Calculated properties

gaseous InMe2(CF3), name: dimethyl(trifluoromethyl)indium by binary-encounter-Bethe (BEB) theory on G0W0 levels//ωB97X-D3(BJ) (remark: not checked against measurements) → electron energy at the peak of the ionization cross section 91 eV
gaseous HiPr-amd, name: N,N'-diisopropylacetamidine by binary-encounter-Bethe (BEB) theory on G0W0 levels//ωB97X-D3(BJ) (remark: not checked against measurements) → electron energy at the peak of the ionization cross section 74 eV
gaseous AlH2(OSiMe3), name: dihydrido(trimethylsiloxo)aluminium by binary-encounter-Bethe (BEB) theory on G0W0 levels//ωB97X-D3(BJ) (remark: not checked against measurements) → electron energy at the peak of the ionization cross section 70 eV